crystal; symmetry; theory; average hole effective mass [m0]
LiBiI4; P2/c; r²SCAN+rVV10, averaged at 300 K; 1.76